{"formula": "Pb₂Ge₂STe₃", "sg": "R3m, no. 160", "case": "+3.6% (0001) biaxial strain", "xc": "PET-OMat-S (machine-learned potential)", "wavenumber of the lowest-lying optical phonon at the Brillouin zone centre (negative if imaginary) [cm-1]": -36.39}
{"formula": "Sn₅Ge₄Si", "sg": "Imm2, no. 44", "case": "at 6 gigapascals", "xc": "GFN1-xTB (tight binding)", "wavenumber of the lowest-lying optical phonon at the Brillouin zone centre (negative if imaginary) [cm-1]": -40.72}